{"formula": "Hf₅ZrN₅", "sg": "C2/m, no. 12", "case": "interstitial Cl atom", "xc": "r²SCAN", "change in total magnetization of the cell upon insertion of one Cl atom [Bohr magnetons]": 0.00}
{"formula": "Zr3SiO8", "sg": "I-42m", "case": "interstitial Cl", "xc": "r²SCAN", "change in total magnetization of the cell upon insertion of one Cl atom [Bohr magnetons]": 1}
{"formula": "Zr₆O₂N", "sg": "Pnnm, no. 58", "case": "interstitial Cl atom", "xc": "r²SCAN", "change in total magnetization of the cell upon insertion of one Cl atom [Bohr magnetons]": 0.00}
{"formula": "Ti₄TaN₄", "sg": "I4/m, no. 87", "case": "interstitial Cl atom", "xc": "r²SCAN", "change in total magnetization of the cell upon insertion of one Cl atom [Bohr magnetons]": 0.00}